According to r2SCAN, CaMgTe2 (P4/mmm, tetragonal) has a speed of sound (shear waves, polycrystal) of 2.523 km s⁻¹ and a Debye temperature (elastic) of 268.8 K.

According to PBEsol, Mg2Co3Ga (R-3m, rhombohedral) has a speed of sound (shear waves, polycrystal) of 3.218 km s⁻¹ and a Debye temperature (elastic) of 448.8 K.

According to MACE-MPA-0+D3(BJ) (machine-learned potential), K2NaSc3Se6 (Cm, monoclinic) has a speed of sound (shear waves, polycrystal) of 2.566 km s⁻¹ and a Debye temperature (elastic) of 291.2 K.

At the PBEsol level, K2ZnPbO4 (P2/m, monoclinic) shows a speed of sound (shear waves, polycrystal) of 2.522 km s⁻¹ and a Debye temperature (elastic) of 347.3 K.